DFT results

monoclinic HfO2, Re atom occupying a Hf lattice site (Re_{Hf}), total magnetization (μB): 2 for q = +1, 3 for q = 0 | HISS (remark: a lower electronic state was found; such barriers missed their lab check, and real ones can be far lower) | E_b,n (classical, CC diagram, q = +1 before capture): 0.42 eV | electron capture barrier from Marcus theory (initial charge state +1): 0.36 eV
β-Si3N4 (P63/m), H at an interstitial site (H_{i}), total spin moment of 0 μB in the +1 charge state and 1 μB in the 0 charge state, with a metastable structure in the +1 charge state | DD-r2SCAN (remark: a lower electronic state was found; one charge is never the lowest (negative U); one vibration describes it poorly; from an extrapolated curve; such barriers missed their lab check, and real ones can be far lower) | E_b,n (classical, CC diagram, q = +1 before capture): 0.01 eV | electron capture barrier from Marcus theory (initial charge state +1): 0.03 eV | ΔE_b for h⁺ capture (Marcus), initial charge state 0: 0.01 eV
diamond cubic Si (Fd-3m), interstitial Ge, net spin 0 μB at charge +2 and 1 μB at charge +1 | HISS (remark: one charge is never the lowest (negative U); from an extrapolated curve; such barriers missed their lab check, and real ones can be far lower) | E_b,n (classical, CC diagram, q = +2 before capture): 0.14 eV | electron capture barrier from Marcus theory (initial charge state +2): 0.03 eV | ΔE_b for h⁺ capture (Marcus), initial charge state +1: 0.57 eV
4H-SiC (P63mc), interstitial C (C_{i}), total magnetization (μB): 1 for q = +1, 2 for q = 0 | DD-r2SCAN (remark: the spin is unsure; from an extrapolated curve; such barriers missed their lab check, and real ones can be far lower) | E_b,n (classical, CC diagram, q = +1 before capture): 1.20 eV | hole capture barrier E_b (classical, CCD, initial charge state q = 0): 0.93 eV